According to DFT-PBE, Z phase (CrNbN) (-1% (001) biaxial strain) has a near-Fermi-level density of states (DOS, window half-width ≈ 0.2 eV) of 0.360 states/eV per atom, an E_strained − E_unstrained of 4.981 meV per atom and an avg. in-plane stress (+ = tension) of -7.346 GPa. According to LAK, WHfN2 (P-6m2, #187) has a near-Fermi-level density of states (DOS, window half-width ≈ 0.2 eV) of 0.237 states/eV per atom and a mean magnitude of the group velocity on the Fermi surface of 2.678 10⁵ m/s. According to DFT-PBE, InAg (P-3m1, #164) (+2% (0001) biaxial strain) (remark: doubtful: the k-mesh, or the interpolation on it, may be too coarse) has a near-Fermi-level density of states (DOS, window half-width ≈ 0.2 eV) of 0.385 states/eV per atom and a mean magnitude of the group velocity on the Fermi surface of 9.025 10⁵ m/s. According to WC, NiFeB2 (Amm2, #38) (shear strain of +2.25% between the [001] and [010] directions) has a near-Fermi-level density of states (DOS, window half-width ≈ 0.2 eV) of 0.448 states/eV per atom, a mean magnitude of the group velocity on the Fermi surface of 3.052 10⁵ m/s, a spin polarisation of the electronic states near the Fermi level of 6.58 % and a highest spin magnetic moment among all atomic sites of 0.945 μ_B. According to DFT-PBE, SnIn2AgAu4 (Pmm2, #25) has a near-Fermi-level density of states (DOS, window half-width ≈ 0.2 eV) of 0.305 states/eV per atom. According to DFT-r2SCAN, GaBNAs (P3m1, #156) has a near-Fermi-level density of states (DOS, window half-width ≈ 0.2 eV) of 0.188 states/eV per atom. According to LAK, PbSiGe2 (Pmm2, #25) ([100] axis strained by +4.5%, remaining dimensions unchanged) (remark: doubtful) has a near-Fermi-level density of states (DOS, window half-width ≈ 0.2 eV) of 0.059 states/eV per atom. At the DFT-PBE level, HfTi3 (Imm2) (+1.2% uniaxial strain along [100]) shows a near-Fermi-level density of states (DOS, window half-width ≈ 0.2 eV) of 1.072 states/eV per atom and a mean magnitude of the group velocity on the Fermi surface of 2.612 10⁵ m/s. At the DFT (LDA) level, CoMnMoSc (P4mm, #99) shows a near-Fermi-level density of states (DOS, window half-width ≈ 0.2 eV) of 1.095 states/eV per atom, a mean magnitude of the group velocity on the Fermi surface of 1.684 10⁵ m/s, a spin polarisation of the electronic states near the Fermi level of 41.05 % and a highest spin magnetic moment among all atomic sites of 0.712 μ_B. At the DFT-PBEsol level, BiYNa2Sb (P4/nmm, #129) shows a near-Fermi-level density of states (DOS, window half-width ≈ 0.2 eV) of 0.171 states/eV per atom. According to DFT (LDA), Al5CuCo (Cm, #8) (-0.5% (010) biaxial strain) has a near-Fermi-level density of states (DOS, window half-width ≈ 0.2 eV) of 0.440 states/eV per atom. At the DFT-PBEsol level, copper dialuminide (CuAl2) (P-3m1, #164) shows a near-Fermi-level density of states (DOS, window half-width ≈ 0.2 eV) of 0.271 states/eV per atom and a mean magnitude of the group velocity on the Fermi surface of 9.426 10⁵ m/s. At the DFT-PBE level, SnIn3 (Cmmm, #65) (+1.5% (010) biaxial strain, out-of-plane dimension fixed) shows a near-Fermi-level density of states (DOS, window half-width ≈ 0.2 eV) of 0.483 states/eV per atom, a mean magnitude of the group velocity on the Fermi surface of 9.433 10⁵ m/s, an E_strained − E_unstrained of 3.442 meV per atom and an avg. in-plane stress (+ = tension) of 1.253 GPa. According to RPBE, AlMo6Ti (Pm-3, #200) has a near-Fermi-level density of states (DOS, window half-width ≈ 0.2 eV) of 0.746 states/eV per atom. At the DFT-PBE level, NiTi5BSi2 (Amm2, #38) shows a near-Fermi-level density of states (DOS, window half-width ≈ 0.2 eV) of 0.929 states/eV per atom. At the LAK level, Pb2GeSn (P3m1) shows a near-Fermi-level density of states (DOS, window half-width ≈ 0.2 eV) of 0.569 states/eV per atom and a mean magnitude of the group velocity on the Fermi surface of 6.264 10⁵ m/s. At the SCAN level, CuZrSiAs (P4/nmm, #129) shows a near-Fermi-level density of states (DOS, window half-width ≈ 0.2 eV) of 0.163 states/eV per atom. According to WC, Co2NiSi6 (Immm, #71) has a near-Fermi-level density of states (DOS, window half-width ≈ 0.2 eV) of 0.234 states/eV per atom. According to DFT-PBEsol, delafossite CoPdO2 (remark: doubtful) has a near-Fermi-level density of states (DOS, window half-width ≈ 0.2 eV) of 0.223 states/eV per atom. At the DFT (LDA) level, PdNiSi2 (P21/m, #11) shows a near-Fermi-level density of states (DOS, window half-width ≈ 0.2 eV) of 0.300 states/eV per atom. At the DFT-PBE level, V2W3N5 (P-6m2) (-1.2% uniaxial strain along [0001]) shows a near-Fermi-level density of states (DOS, window half-width ≈ 0.2 eV) of 0.387 states/eV per atom, an E_strained − E_unstrained of 3.111 meV per atom and an applied uniaxial stress (σ > 0 for tension) of -7.958 GPa. At the DFT (LDA) level, Cu4SbAs (P4mm, #99) (uniaxial [100] strain of +2%) shows a near-Fermi-level density of states (DOS, window half-width ≈ 0.2 eV) of 0.320 states/eV per atom. At the DFT-r2SCAN level, B2 RuAl (Pm-3m) shows a near-Fermi-level density of states (DOS, window half-width ≈ 0.2 eV) of 0.766 states/eV per atom and a mean magnitude of the group velocity on the Fermi surface of 5.745 10⁵ m/s. At the DFT-PBE level, titanium monoxide (TiO) (Fm-3m, #225) shows a near-Fermi-level density of states (DOS, window half-width ≈ 0.2 eV) of 0.636 states/eV per atom, a mean magnitude of the group velocity on the Fermi surface of 5.560 10⁵ m/s and a structural energy difference relative to the C2/m form of 218.4 meV per atom.